Relaxed structures from a DFT study of C2H6 adsorbed on hydroxylated wurtzite ZnO(0001), with 5.6 bridging OH per nm²

They can include metastable forms and reference structures, such as a clean host or a free molecule. Learned potentials proposed many of the starting structures, and made any amorphous part.

A slab (C2H18O54Zn48), relaxed in r2SCAN+rVV10 with the first 54 atoms held:
122
Lattice="11.174 0 0 -5.587 9.677 0 0 0 33" pbc="T T F"
H 0.863 1.576 5
H 6.45 1.576 5
H 0.863 4.802 5
H 6.45 4.801 5
H 0.863 8.027 5
H 6.45 8.027 5
O 0.86 1.577 5.964
O 6.447 1.577 5.964
O 3.672 3.197 5.997
O 9.259 3.197 5.997
O 0.86 4.803 5.964
O 6.447 4.803 5.964
O -1.915 6.423 5.997
O 3.672 6.423 5.997
O 0.86 8.028 5.964
O 6.447 8.029 5.964
O -1.915 9.648 5.997
O 3.672 9.649 5.997
Zn 4.475 1.585 6.592
Zn 10.062 1.585 6.592
Zn 1.898 3.19 6.626
Zn 7.486 3.19 6.626
Zn -1.112 4.81 6.592
Zn 4.475 4.81 6.592
Zn -3.688 6.416 6.626
Zn 1.899 6.416 6.626
Zn -1.112 8.036 6.592
Zn 4.475 8.036 6.592
Zn -3.688 9.642 6.626
Zn 1.898 9.642 6.626
O 4.606 1.587 8.586
O 10.193 1.587 8.586
O 1.752 3.179 8.559
O 7.339 3.179 8.559
O -0.981 4.812 8.586
O 4.606 4.812 8.586
O 1.752 6.405 8.559
O 7.339 6.405 8.559
O -0.981 8.038 8.586
O 4.606 8.038 8.586
O -3.836 9.63 8.559
O 1.752 9.63 8.559
Zn 3.638 3.2 9.166
Zn 9.225 3.2 9.166
Zn -1.949 6.425 9.166
Zn 3.638 6.425 9.166
Zn -1.949 9.651 9.166
Zn 3.638 9.651 9.166
Zn 0.864 1.565 9.272
Zn 6.451 1.565 9.272
Zn 0.864 4.791 9.272
Zn 6.451 4.79 9.272
Zn 0.864 8.016 9.272
Zn 6.451 8.016 9.272
O 3.581 3.194 11.128
O 9.168 3.194 11.126
O -2.007 6.419 11.126
O 3.579 6.418 11.127
O -2.005 9.646 11.129
O 3.583 9.646 11.125
O 0.889 1.574 11.23
O 6.472 1.576 11.23
O 0.887 4.8 11.23
O 6.473 4.8 11.23
O 0.887 8.025 11.229
O 6.475 8.025 11.23
Zn 4.556 1.582 11.68
Zn 10.145 1.582 11.674
Zn -1.031 4.807 11.676
Zn 4.556 4.807 11.677
Zn -1.031 8.03 11.674
Zn 4.556 8.031 11.672
Zn 1.78 3.188 11.96
Zn 7.367 3.188 11.957
Zn 1.779 6.413 11.96
Zn 7.367 6.413 11.959
Zn -3.807 9.638 11.959
Zn 1.781 9.639 11.951
O 4.533 1.585 13.609
O 10.124 1.583 13.599
O -1.056 4.808 13.601
O 4.53 4.809 13.603
O -1.054 8.028 13.6
O 4.531 8.031 13.597
O 1.795 3.189 13.969
O 7.384 3.188 13.965
O 1.793 6.415 13.97
O 7.382 6.413 13.967
O -3.788 9.637 13.97
O 1.8 9.642 13.953
Zn 3.711 3.198 14.312
Zn 9.301 3.194 14.305
Zn -1.876 6.418 14.312
Zn 3.711 6.422 14.307
Zn -1.867 9.642 14.299
Zn 3.712 9.647 14.303
Zn 0.677 1.575 14.561
Zn 6.269 1.577 14.564
Zn 0.67 4.803 14.57
Zn 6.26 4.802 14.567
Zn 0.677 8.03 14.564
Zn 6.256 8.026 14.565
O -0.319 3.2 15.7
O 5.278 3.204 15.7
O -0.321 6.419 15.701
O 5.274 6.428 15.698
O -0.282 9.641 15.686
O 5.259 9.647 15.691
H -0.464 3.225 16.649
H -0.418 9.623 16.637
H 5.131 9.643 16.643
H 5.151 3.235 16.651
H -0.457 6.421 16.652
H 5.145 6.442 16.65
H -3.284 8.936 16.708
H 3.363 1.544 16.758
H 1.623 1.68 17.02
C 2.55 1.285 17.444
C -3.122 9.456 17.655
H -2.208 9.058 18.102
H -3.949 9.191 18.318
H 2.731 1.814 18.383

A slab (C2H18O54Zn48), relaxed in r2SCAN+rVV10 with the first 54 atoms held:
122
Lattice="11.174 0 0 -5.587 9.677 0 0 0 33" pbc="T T F"
H 0.863 1.576 5
H 6.45 1.576 5
H 0.863 4.802 5
H 6.45 4.801 5
H 0.863 8.027 5
H 6.45 8.027 5
O 0.86 1.577 5.964
O 6.447 1.577 5.964
O 3.672 3.197 5.997
O 9.259 3.197 5.997
O 0.86 4.803 5.964
O 6.447 4.803 5.964
O -1.915 6.423 5.997
O 3.672 6.423 5.997
O 0.86 8.028 5.964
O 6.447 8.029 5.964
O -1.915 9.648 5.997
O 3.672 9.649 5.997
Zn 4.475 1.585 6.592
Zn 10.062 1.585 6.592
Zn 1.898 3.19 6.626
Zn 7.486 3.19 6.626
Zn -1.112 4.81 6.592
Zn 4.475 4.81 6.592
Zn -3.688 6.416 6.626
Zn 1.899 6.416 6.626
Zn -1.112 8.036 6.592
Zn 4.475 8.036 6.592
Zn -3.688 9.642 6.626
Zn 1.898 9.642 6.626
O 4.606 1.587 8.586
O 10.193 1.587 8.586
O 1.752 3.179 8.559
O 7.339 3.179 8.559
O -0.981 4.812 8.586
O 4.606 4.812 8.586
O 1.752 6.405 8.559
O 7.339 6.405 8.559
O -0.981 8.038 8.586
O 4.606 8.038 8.586
O -3.836 9.63 8.559
O 1.752 9.63 8.559
Zn 3.638 3.2 9.166
Zn 9.225 3.2 9.166
Zn -1.949 6.425 9.166
Zn 3.638 6.425 9.166
Zn -1.949 9.651 9.166
Zn 3.638 9.651 9.166
Zn 0.864 1.565 9.272
Zn 6.451 1.565 9.272
Zn 0.864 4.791 9.272
Zn 6.451 4.79 9.272
Zn 0.864 8.016 9.272
Zn 6.451 8.016 9.272
O 3.58 3.194 11.126
O 9.166 3.194 11.127
O -2.006 6.418 11.128
O 3.581 6.418 11.126
O -2.005 9.643 11.129
O 3.583 9.643 11.124
O 0.888 1.575 11.23
O 6.473 1.576 11.229
O 0.886 4.801 11.23
O 6.474 4.801 11.23
O 0.885 8.025 11.23
O 6.476 8.026 11.231
Zn 4.556 1.582 11.674
Zn 10.143 1.581 11.672
Zn -1.031 4.805 11.677
Zn 4.556 4.806 11.676
Zn -1.032 8.03 11.68
Zn 4.558 8.031 11.674
Zn 1.78 3.188 11.959
Zn 7.366 3.188 11.959
Zn 1.78 6.413 11.957
Zn 7.367 6.413 11.96
Zn -3.807 9.64 11.959
Zn 1.781 9.639 11.951
O 4.533 1.583 13.6
O 10.118 1.58 13.597
O -1.056 4.802 13.603
O 4.531 4.804 13.601
O -1.055 8.027 13.609
O 4.538 8.028 13.599
O 1.795 3.191 13.968
O 7.38 3.189 13.97
O 1.797 6.417 13.966
O 7.382 6.414 13.969
O -3.789 9.644 13.97
O 1.801 9.639 13.953
Zn 3.711 3.193 14.312
Zn 9.298 3.189 14.307
Zn -1.876 6.413 14.313
Zn 3.714 6.418 14.306
Zn -1.867 9.647 14.299
Zn 3.712 9.641 14.303
Zn 0.668 1.58 14.564
Zn 6.265 1.575 14.564
Zn 0.673 4.804 14.568
Zn 6.257 4.803 14.571
Zn 0.682 8.03 14.563
Zn 6.264 8.03 14.561
O -0.313 3.186 15.698
O 5.266 3.195 15.702
O -0.31 6.41 15.7
O 5.269 6.415 15.7
O -0.28 9.65 15.685
O 5.258 9.645 15.692
H -0.414 9.675 16.636
H 5.127 9.659 16.643
H 2.317 0.737 16.689
H -0.442 3.176 16.65
H 5.129 3.201 16.653
H -0.437 6.389 16.652
H 5.127 6.401 16.65
H -2.248 8.113 16.755
H -3.988 8.009 17.034
C -3.05 8.392 17.445
C 2.477 0.224 17.641
H 3.401 0.613 18.075
H 1.659 0.51 18.306
H -2.87 7.871 18.389

A slab (C2H18O54Zn48), relaxed in r2SCAN+rVV10 with the first 54 atoms held:
122
Lattice="11.174 0 0 -5.587 9.677 0 0 0 33" pbc="T T F"
H 0.863 1.576 5
H 6.45 1.576 5
H 0.863 4.802 5
H 6.45 4.801 5
H 0.863 8.027 5
H 6.45 8.027 5
O 0.86 1.577 5.964
O 6.447 1.577 5.964
O 3.672 3.197 5.997
O 9.259 3.197 5.997
O 0.86 4.803 5.964
O 6.447 4.803 5.964
O -1.915 6.423 5.997
O 3.672 6.423 5.997
O 0.86 8.028 5.964
O 6.447 8.029 5.964
O -1.915 9.648 5.997
O 3.672 9.649 5.997
Zn 4.475 1.585 6.592
Zn 10.062 1.585 6.592
Zn 1.898 3.19 6.626
Zn 7.486 3.19 6.626
Zn -1.112 4.81 6.592
Zn 4.475 4.81 6.592
Zn -3.688 6.416 6.626
Zn 1.899 6.416 6.626
Zn -1.112 8.036 6.592
Zn 4.475 8.036 6.592
Zn -3.688 9.642 6.626
Zn 1.898 9.642 6.626
O 4.606 1.587 8.586
O 10.193 1.587 8.586
O 1.752 3.179 8.559
O 7.339 3.179 8.559
O -0.981 4.812 8.586
O 4.606 4.812 8.586
O 1.752 6.405 8.559
O 7.339 6.405 8.559
O -0.981 8.038 8.586
O 4.606 8.038 8.586
O -3.836 9.63 8.559
O 1.752 9.63 8.559
Zn 3.638 3.2 9.166
Zn 9.225 3.2 9.166
Zn -1.949 6.425 9.166
Zn 3.638 6.425 9.166
Zn -1.949 9.651 9.166
Zn 3.638 9.651 9.166
Zn 0.864 1.565 9.272
Zn 6.451 1.565 9.272
Zn 0.864 4.791 9.272
Zn 6.451 4.79 9.272
Zn 0.864 8.016 9.272
Zn 6.451 8.016 9.272
O 3.581 3.192 11.128
O 9.168 3.192 11.127
O -2.006 6.417 11.126
O 3.58 6.417 11.127
O -2.005 9.644 11.129
O 3.584 9.644 11.124
O 0.889 1.574 11.23
O 6.472 1.575 11.23
O 0.887 4.8 11.23
O 6.474 4.8 11.231
O 0.887 8.024 11.229
O 6.475 8.025 11.23
Zn 4.556 1.581 11.68
Zn 10.145 1.581 11.674
Zn -1.03 4.805 11.676
Zn 4.556 4.806 11.677
Zn -1.031 8.029 11.674
Zn 4.557 8.03 11.672
Zn 1.78 3.188 11.959
Zn 7.367 3.187 11.958
Zn 1.779 6.412 11.959
Zn 7.367 6.412 11.959
Zn -3.807 9.637 11.959
Zn 1.782 9.639 11.95
O 4.534 1.582 13.608
O 10.125 1.58 13.6
O -1.055 4.804 13.602
O 4.532 4.805 13.603
O -1.053 8.025 13.601
O 4.532 8.027 13.597
O 1.796 3.189 13.969
O 7.384 3.187 13.967
O 1.794 6.414 13.97
O 7.383 6.412 13.968
O -3.788 9.636 13.97
O 1.802 9.641 13.952
Zn 3.712 3.195 14.313
Zn 9.302 3.19 14.306
Zn -1.875 6.415 14.313
Zn 3.712 6.418 14.307
Zn -1.865 9.639 14.298
Zn 3.713 9.643 14.303
Zn 0.678 1.574 14.562
Zn 6.27 1.574 14.564
Zn 0.671 4.801 14.571
Zn 6.26 4.801 14.568
Zn 0.678 8.029 14.564
Zn 6.256 8.024 14.565
O -0.315 3.193 15.7
O 5.275 3.199 15.701
O -0.321 6.415 15.702
O 5.274 6.422 15.699
O -0.277 9.637 15.685
O 5.259 9.64 15.692
H -0.41 9.617 16.635
H 5.127 9.629 16.643
H -0.456 3.211 16.651
H 5.147 3.225 16.653
H -0.457 6.414 16.653
H 5.145 6.434 16.65
H -3.242 8.837 16.671
H 3.342 1.471 16.773
H 1.6 1.555 17.043
C 2.539 1.175 17.455
C -3.096 9.34 17.631
H -2.173 8.953 18.069
H -3.918 9.038 18.285
H 2.708 1.685 18.407

A slab (C2H18O54Zn48), relaxed in r2SCAN+rVV10 with the first 54 atoms held:
122
Lattice="11.174 0 0 -5.587 9.677 0 0 0 33" pbc="T T F"
H 0.863 1.576 5
H 6.45 1.576 5
H 0.863 4.802 5
H 6.45 4.801 5
H 0.863 8.027 5
H 6.45 8.027 5
O 0.86 1.577 5.964
O 6.447 1.577 5.964
O 3.672 3.197 5.997
O 9.259 3.197 5.997
O 0.86 4.803 5.964
O 6.447 4.803 5.964
O -1.915 6.423 5.997
O 3.672 6.423 5.997
O 0.86 8.028 5.964
O 6.447 8.029 5.964
O -1.915 9.648 5.997
O 3.672 9.649 5.997
Zn 4.475 1.585 6.592
Zn 10.062 1.585 6.592
Zn 1.898 3.19 6.626
Zn 7.486 3.19 6.626
Zn -1.112 4.81 6.592
Zn 4.475 4.81 6.592
Zn -3.688 6.416 6.626
Zn 1.899 6.416 6.626
Zn -1.112 8.036 6.592
Zn 4.475 8.036 6.592
Zn -3.688 9.642 6.626
Zn 1.898 9.642 6.626
O 4.606 1.587 8.586
O 10.193 1.587 8.586
O 1.752 3.179 8.559
O 7.339 3.179 8.559
O -0.981 4.812 8.586
O 4.606 4.812 8.586
O 1.752 6.405 8.559
O 7.339 6.405 8.559
O -0.981 8.038 8.586
O 4.606 8.038 8.586
O -3.836 9.63 8.559
O 1.752 9.63 8.559
Zn 3.638 3.2 9.166
Zn 9.225 3.2 9.166
Zn -1.949 6.425 9.166
Zn 3.638 6.425 9.166
Zn -1.949 9.651 9.166
Zn 3.638 9.651 9.166
Zn 0.864 1.565 9.272
Zn 6.451 1.565 9.272
Zn 0.864 4.791 9.272
Zn 6.451 4.79 9.272
Zn 0.864 8.016 9.272
Zn 6.451 8.016 9.272
O 3.581 3.193 11.128
O 9.168 3.193 11.126
O -2.003 6.418 11.124
O 3.582 6.418 11.129
O -2.008 9.645 11.127
O 3.58 9.645 11.126
O 0.887 1.575 11.23
O 6.473 1.575 11.231
O 0.889 4.801 11.23
O 6.472 4.799 11.23
O 0.888 8.027 11.23
O 6.473 8.027 11.229
Zn 4.556 1.58 11.677
Zn 10.143 1.58 11.676
Zn -1.029 4.805 11.674
Zn 4.556 4.804 11.68
Zn -1.031 8.032 11.672
Zn 4.556 8.033 11.674
Zn 1.78 3.187 11.959
Zn 7.367 3.188 11.957
Zn 1.78 6.415 11.959
Zn 7.368 6.413 11.951
Zn -3.808 9.639 11.959
Zn 1.78 9.64 11.959
O 4.531 1.577 13.603
O 10.118 1.578 13.601
O -1.049 4.803 13.6
O 4.533 4.801 13.609
O -1.056 8.032 13.597
O 4.533 8.035 13.601
O 1.795 3.189 13.969
O 7.384 3.191 13.966
O 1.799 6.419 13.97
O 7.388 6.413 13.953
O -3.794 9.64 13.97
O 1.795 9.643 13.968
Zn 3.711 3.187 14.312
Zn 9.301 3.192 14.306
Zn -1.874 6.416 14.303
Zn 3.721 6.42 14.299
Zn -1.876 9.641 14.307
Zn 3.711 9.645 14.313
Zn 0.67 1.577 14.57
Zn 6.26 1.578 14.568
Zn 0.677 4.805 14.561
Zn 6.269 4.804 14.564
Zn 0.668 8.031 14.565
Zn 6.265 8.027 14.564
O -0.318 3.189 15.7
O 5.276 3.185 15.7
O -0.328 6.42 15.692
O 5.307 6.424 15.685
O -0.314 9.638 15.698
O 5.266 9.646 15.702
H -0.458 6.435 16.644
H 5.174 6.449 16.636
H -0.46 3.175 16.65
H 5.148 3.163 16.652
H 2.337 7.185 16.695
H -0.443 9.631 16.65
H 5.129 9.652 16.653
H 3.347 4.878 16.754
H 1.605 4.781 17.019
C 2.541 5.157 17.44
C 2.486 6.665 17.645
H 3.408 7.047 18.091
H 1.663 6.95 18.305
H 2.711 4.629 18.381
